Calculated properties

Sn<sub>2</sub>Ga<sub>3</sub> (R-3m), Sn-119 Mossbauer data by DFT-r2SCAN → isomer shift (IS) at the Sn site relative to CaSnO<sub>3</sub> or SnO<sub>2</sub> 2.54 mm/s, quadrupole splitting (QS) at the Sn site 0.26 mm/s, V<sub>zz</sub>(Sn) -3.10 ×10²¹ V/m², asymmetry parameter η of the Sn EFG tensor 0.00
Sn<sub>2</sub>AgNi (P-3m1), Sn-119 Mossbauer data by DFT-r2SCAN → isomer shift (IS) at the Sn site relative to CaSnO<sub>3</sub> or SnO<sub>2</sub> 1.98 mm/s, quadrupole splitting (QS) at the Sn site -0.77 mm/s, V<sub>zz</sub>(Sn) 9.33 ×10²¹ V/m², asymmetry parameter η of the Sn EFG tensor 0.00
Sn<sub>2</sub>In<sub>3</sub>IrSc<sub>3</sub> (P-62m), Sn-119 Mossbauer data by DFT-r2SCAN → isomer shift (IS) at the Sn site relative to CaSnO<sub>3</sub> or SnO<sub>2</sub> 1.74 mm/s, quadrupole splitting (QS) at the Sn site 0.89 mm/s, V<sub>zz</sub>(Sn) -10.7 ×10²¹ V/m², asymmetry parameter η of the Sn EFG tensor 0.00
BaSnAs<sub>2</sub>O<sub>8</sub> (C2/m), Sn-119 Mossbauer data by DFT-r2SCAN → isomer shift (IS) at the Sn site relative to CaSnO<sub>3</sub> or SnO<sub>2</sub> -0.07 mm/s, quadrupole splitting (QS) at the Sn site 0.39 mm/s, V<sub>zz</sub>(Sn) -4.69 ×10²¹ V/m², asymmetry parameter η of the Sn EFG tensor 0.11
SnAuTe<sub>3</sub> (P-1), Sn-119 Mossbauer data by r²SCAN+rVV10 → isomer shift (IS) at the Sn site relative to CaSnO<sub>3</sub> or SnO<sub>2</sub> 3.33 mm/s, quadrupole splitting (QS) at the Sn site 0.87 mm/s, V<sub>zz</sub>(Sn) -10.3 ×10²¹ V/m², asymmetry parameter η of the Sn EFG tensor 0.40
Sn<sub>2</sub>PtBa (R-3m), Sn-119 Mossbauer data by DFT-r2SCAN → isomer shift (IS) at the Sn site relative to CaSnO<sub>3</sub> or SnO<sub>2</sub> 1.98 mm/s, quadrupole splitting (QS) at the Sn site 0.05 mm/s, V<sub>zz</sub>(Sn) -0.55 ×10²¹ V/m², asymmetry parameter η of the Sn EFG tensor 0.00
Sn<sub>2</sub>Ca<sub>8</sub>Ge (C2/m), Sn-119 Mossbauer data by DFT-r2SCAN → isomer shift (IS) at the Sn site relative to CaSnO<sub>3</sub> or SnO<sub>2</sub> 1.84 mm/s
SnPbLi<sub>2</sub>Br<sub>6</sub> (R3), Sn-119 Mossbauer data by r²SCAN+rVV10 → isomer shift (IS) at the Sn site relative to CaSnO<sub>3</sub> or SnO<sub>2</sub> 4.10 mm/s, quadrupole splitting (QS) at the Sn site 0.26 mm/s, V<sub>zz</sub>(Sn) -3.15 ×10²¹ V/m², asymmetry parameter η of the Sn EFG tensor 0.00
RuAgSn4 (I4/mcm), 119Sn Mössbauer spectrum by DFT-r2SCAN → isomer shift (IS) at the Sn site relative to CaSnO<sub>3</sub> or SnO<sub>2</sub> 2.13 mm/s, quadrupole splitting (QS) at the Sn site -1.04 mm/s, V<sub>zz</sub>(Sn) 11.8 ×10²¹ V/m², asymmetry parameter η of the Sn EFG tensor 0.64
Y3Ir3In2Sn (Amm2), 119Sn Mössbauer spectrum by DFT-r2SCAN → isomer shift (IS) at the Sn site relative to CaSnO<sub>3</sub> or SnO<sub>2</sub> 1.62 mm/s, quadrupole splitting (QS) at the Sn site -0.11 mm/s, V<sub>zz</sub>(Sn) 1.32 ×10²¹ V/m², asymmetry parameter η of the Sn EFG tensor 0.17
SnRbBrCl<sub>2</sub> (P2<sub>1</sub>/m), Sn-119 Mossbauer data by r²SCAN+rVV10 → isomer shift (IS) at the Sn site relative to CaSnO<sub>3</sub> or SnO<sub>2</sub> 3.32 mm/s, quadrupole splitting (QS) at the Sn site 1.42 mm/s, V<sub>zz</sub>(Sn) -17.0 ×10²¹ V/m², asymmetry parameter η of the Sn EFG tensor 0.20
SnAlCa (Pnma), Sn-119 Mossbauer data by DFT-r2SCAN → isomer shift (IS) at the Sn site relative to CaSnO<sub>3</sub> or SnO<sub>2</sub> 1.88 mm/s, quadrupole splitting (QS) at the Sn site -0.88 mm/s, V<sub>zz</sub>(Sn) 10.1 ×10²¹ V/m², asymmetry parameter η of the Sn EFG tensor 0.55